Simulation summary

Compound  Space group  Case  Theory  Remark  Result  experiment
fluorite calcium fluoride  -  -  HSE06+BSE  -  exciton binding energy (lowest direct state) 1.317 eV; E_opt (first bright exciton) 8.377 eV; n(589 nm) with excitonic effects 1.573  exciton binding energy 1 eV (single crystal, from exciton peak to conduction band bottom, spectra accuracy about 0.6 eV, X-ray emission/quantum yield spectra), refractive index 1.44 (fluorite, at 589 nm, colorless)
orthorhombic LaO2  Immm, No. 71  -  HSE06+BSE  doubtful  exciton binding energy (lowest direct state) 1.403 eV; E_opt (first bright exciton) 3.405 eV; n(589 nm) with excitonic effects 1.986  -
rhombohedral SrSnF6  R-3m, No. 166  -  HSE06+BSE  -  exciton binding energy (lowest direct state) 1.908 eV; n(589 nm) with excitonic effects 1.575  -
montroydite (mercuric oxide)  Pnma, No. 62  +1.12% shear strain between [100] and [001]  HSE06+BSE  -  exciton binding energy (lowest direct state) 0.529 eV  -
cubic Rb2LiInF6  Fm-3m, No. 225  -  HSE06+BSE  -  exciton binding energy (lowest direct state) 2.373 eV; E_opt (first bright exciton) 5.802 eV; n(589 nm) with excitonic effects 1.532  -
tetragonal SrNbNO2  P4mm, No. 99  -  HSE06+BSE  -  exciton binding energy (lowest direct state) 0.366 eV; n(589 nm) with excitonic effects 2.316  -
monoclinic Mg2TiO4 (magnesium orthotitanate)  C2/m, No. 12  on the lattice of Mg2HfO4  HSE06+BSE  -  exciton binding energy (lowest direct state) 1.221 eV; E_opt (first bright exciton) 3.204 eV; n(589 nm) with excitonic effects 2.174  unstrained Mg2TiO4 (cubic, Fd-3m): refractive index 1.959 (at 589 nm)
rhombohedral CaTiO3 (calcium titanate)  R-3, No. 148  -  HSE06+BSE  -  exciton binding energy (lowest direct state) 0.952 eV; E_opt (first bright exciton) 4.487 eV; n(589 nm) with excitonic effects 2.196  CaTiO3 (perovskite, Pnma): refractive index 2.3